Computed values

- clean Mo(110), H2 adsorbed on a full inhibitor layer of ethanol (bound by EtOH → C2H5O* + ½ H2; 5.9 per nm²), slab cell with a surface area of 1.54 nm²: transition-state theory on rev-vdW-DF2//r2SCAN+rVV10 (remark: r2SCAN+rVV10 missed its lab check on layers' densities and losses; the reference surface relaxed to a lower form) log10 of the rate constant of molecular desorption in s⁻¹ (150 °C) 12.1, log10 of the rate constant of molecular desorption in s⁻¹ (250 °C) 12.0, log10 of the rate constant of molecular desorption in s⁻¹ (350 °C) 12.0, log10 of the rate constant of molecular desorption in s⁻¹ (450 °C) 11.9
- clean Ru(0001), tetrakis(tert-butoxo)hafnium adsorbed on a full inhibitor layer of pyridine (bound by pyridine → pyridine*; 2.5 per nm²), less one molecule per cell,, slab cell with a surface area of 1.57 nm²: transition-state theory on rev-vdW-DF2//r2SCAN+rVV10 (remark: not checked against measurements; with estimated vibrations) log10 of the rate constant of molecular desorption in s⁻¹ (150 °C) 12.4
- (3 NH2 + 1 NH3) per 4 top Al atoms on AlN(0001), Mo(CO)6 adsorbed, slab cell with a surface area of 1.00 nm²: transition-state theory on ωB97M-V//r2SCAN+rVV10 (remark: not checked against measurements; the polar slab has an unscreened field) log10 of the rate constant of molecular desorption in s⁻¹ (150 °C) 11.8, log10 of the rate constant of molecular desorption in s⁻¹ (250 °C) 12.7
- amorphous SiO2 with 4.1 OH/nm², tetrakis(dimethylamido)hafnium adsorbed on a full inhibitor layer of methanesulfonic acid (bound by MeSO3H + OH* → CH3SO3* + H2O; 3.4 per nm²), slab cell with a surface area of 1.45 nm²: transition-state theory on ωB97M-V//r2SCAN+rVV10 (remark: not checked against measurements; one patch of a glass that a learned potential made; the adsorbed precursor has a lower state, perhaps behind a barrier; the slab has a lower form; with estimated vibrations) log10 of the rate constant of molecular desorption in s⁻¹ (150 °C) 11.4
- bare Cu(111), (cyclopentadienyl)tris(dimethylamido)hafnium adsorbed on a full inhibitor layer of acetic acid (bound by AcOH → C2H3O2* + ½ H2; 6.7 per nm²), 1.48 nm² cell: transition-state theory on optB88-vdW//r2SCAN+rVV10 (remark: not checked against measurements; with estimated vibrations) log10 of the rate constant of molecular desorption in s⁻¹ (150 °C) 11.3, log10 of the rate constant of molecular desorption in s⁻¹ (250 °C) 12.8
- clean W(110), tricarbonyl(cycloheptatriene)molybdenum adsorbed on a full inhibitor layer of acetic acid (bound by AcOH → C2H3O2* + ½ H2; 7.4 per nm²), less one molecule per cell,, slab cell with a surface area of 1.48 nm²: transition-state theory on r2SCAN+rVV10 (remark: not checked against measurements; with estimated vibrations) log10 of the rate constant of molecular desorption in s⁻¹ (150 °C) 12.8
- amorphous WO3 surface bearing 4.1 OH groups per square nanometer, a model of the native oxide on W metal, MoO2Cl2 adsorbed on a full inhibitor layer of (dimethylamino)trimethylsilane (bound by SiMe3(NMe2) + H* → SiC3H9* + C2H7N; 2.7 per nm²), slab cell with a surface area of 1.46 nm²: transition-state theory on HSE06-D3(BJ)//r2SCAN+rVV10 (remark: not checked against measurements; one patch of a glass that a learned potential made; with estimated vibrations) log10 of the rate constant of molecular desorption in s⁻¹ (250 °C) 12.4
- amorphous Al2O3 with 7.2 OH per nm², MoCl5 adsorbed on a full inhibitor layer of butylphosphonic acid (bound by BuPO3H2 + OH* → PC4H10O3* + H2O; 5.4 per nm²), 1.11 nm² cell: transition-state theory on optB88-vdW//r2SCAN+rVV10 (remark: not checked against measurements; one patch of a glass that a learned potential made; the reference layer relaxed to a lower form; the slab has a lower form; with estimated vibrations) log10 of the rate constant of molecular desorption in s⁻¹ (250 °C) 11.2, log10 of the rate constant of molecular desorption in s⁻¹ (400 °C) 12.5, log10 of the rate constant of molecular desorption in s⁻¹ (550 °C) 13.2
- β-Si3N4(0001) with 6.0 OH and 6.0 NH per nm², carrying the product of O-H* + MoF6 → O-MoF5* + HF, H2 adsorbed, 1.50 nm² cell: transition-state theory on rev-vdW-DF2//r2SCAN+rVV10 (remark: not checked against measurements; the slab has a lower form) log10 of the rate constant of molecular desorption in s⁻¹ (350 °C) 13.0, log10 of the rate constant of molecular desorption in s⁻¹ (450 °C) 13.0
- amorphous HfO2 with 6.7 OH/nm², tricarbonyl(trimethylenemethane)ruthenium adsorbed on a full inhibitor layer of acetylacetone (enol) (bound by Hacac + OH* → C5H7O2* + H2O; 3.3 per nm²), slab cell with a surface area of 1.19 nm²: transition-state theory on HSE06-D3(BJ)//r2SCAN+rVV10 (remark: not checked against measurements; one patch of a glass that a learned potential made; with estimated vibrations) log10 of the rate constant of molecular desorption in s⁻¹ (150 °C) 12.0
- clean TiN (100) facet, MoO2Cl2 adsorbed on a full inhibitor layer of 1,2,4-triazole (bound by triazole → C2H2N3* + ½ H2; 5.6 per nm²), slab cell with a surface area of 1.78 nm²: transition-state theory on rev-vdW-DF2//r2SCAN+rVV10 (remark: not checked against measurements; its electronic state is in doubt; with estimated vibrations) log10 of the rate constant of molecular desorption in s⁻¹ (250 °C) 11.6
- bare Co(0001), tetrakis(dimethylamido)hafnium adsorbed on a full inhibitor layer of ethanol (bound by EtOH → C2H5O* + ½ H2; 5.4 per nm²), less one molecule per cell,, 1.47 nm² cell: transition-state theory on r2SCAN+rVV10 (remark: not checked against measurements; the reference layer relaxed to a lower form; with estimated vibrations) log10 of the rate constant of molecular desorption in s⁻¹ (150 °C) 12.6
- Cl-terminated Si(100)-(2×1), one Cl per surface dimer atom, SiHCl3 adsorbed, slab cell with a surface area of 1.18 nm²: transition-state theory on optB88-vdW//r2SCAN+rVV10 (remark: not checked against measurements) log10 of the rate constant of molecular desorption in s⁻¹ (150 °C) 12.6
- disordered RuO2 layer on Ru(0001), with 3.8 OH per nm² (a model of ruthenium's native oxide), HfCl4 adsorbed on a full inhibitor layer of bis(dimethylamino)dimethylsilane (bound by SiMe2(NMe2)2 + H* → SiC4H12N* + C2H7N; 1.9 per nm²), 1.57 nm² cell: transition-state theory on optB88-vdW//r2SCAN+rVV10 (remark: not checked against measurements; its electronic state is in doubt; one patch of a glass that a learned potential made; with estimated vibrations) log10 of the rate constant of molecular desorption in s⁻¹ (150 °C) 11.7
- hydroxylated monoclinic ZrO2(-111) facet bearing 4.5 bridging OH groups per square nanometer, H2 adsorbed on a full inhibitor layer of butanal (bound by butanal + H* → C4H9O*; 3.0 per nm²), slab cell with a surface area of 1.33 nm²: transition-state theory on ωB97M-V//r2SCAN+rVV10 (remark: r2SCAN+rVV10 missed its lab check on layers' densities and losses; the reference surface relaxed to a lower form) log10 of the rate constant of molecular desorption in s⁻¹ (150 °C) 12.9, log10 of the rate constant of molecular desorption in s⁻¹ (350 °C) 13.1, log10 of the rate constant of molecular desorption in s⁻¹ (450 °C) 13.1
- a-Si2N2O (NH2: 1.7 nm⁻², OH: 3.4 nm⁻², NH: 3.4 nm⁻²), Mo(CO)6 adsorbed, slab cell with a surface area of 1.18 nm²: transition-state theory on rev-vdW-DF2//r2SCAN+rVV10 (remark: not checked against measurements; one patch of a glass that a learned potential made; the slab has a lower form) log10 of the rate constant of molecular desorption in s⁻¹ (150 °C) 12.4